Computed values

Li2CdSiSe2S2 (Pmn21) by HSE => calculated minimum direct band gap 3.51 eV
ordered Ga0.25Al0.75As (P-4m2), start: r²SCAN by GW (G0W0@r2SCAN) => calculated energy band gap 2.36 eV; vs observed: Ga0.25Al0.75As (alloy, F-43m): band gap = 2.0 eV (300 K, indirect, Schottky barrier photoresponse)
Rb2CrO3 (C2/m) by r2SCAN+U => highest magnetic moment on any atom 1.41 Bohr magnetons, μ_0M_s 0.00 T, energy of the lowest non-ferromagnetic order relative to the ferromagnetic state -31 meV per magnetic atom
GdMn2 (Cmcm) by r²SCAN => highest magnetic moment on any atom 7.54 Bohr magnetons, μ_0M_s 0.89 T, unsigned degree of spin polarisation at E_F 28 %, energy of the lowest non-ferromagnetic order relative to the ferromagnetic state -287 meV per magnetic atom; vs observed: GdMn2 (Fd-3m): saturation magnetisation = 0.27 T (0 K)